Computed values

At the HISS level, an O vacancy with added H near the interface of amorphous HfO2 on amorphous Al2O3 (0.1 Å into the amorphous Al2O3 from interface 1) (remark: one site in one model; one charge is only metastable; the glass itself may hold the carrier; the same calculation in HSE06 missed its lab check) shows a transition level above valence band of amorphous HfO2 (+1/0) of 6.41 eV.

According to r²SCAN, a single oxygen vacancy flanked by 2 N that substitute for 2 O, near the interface of amorphous HfO2 on amorphous SiO2 (1.2 Å into the amorphous HfO2 from interface 1) (remark: one site in one model; involves a charge at which two N have bonded as N2 or its anion; the defect moves or rebonds away from this site; an unsure charge correction; the same calculation in HSE06 missed its lab check) has a transition level above valence band of amorphous HfO2 (+6/+5) of 0.90 eV.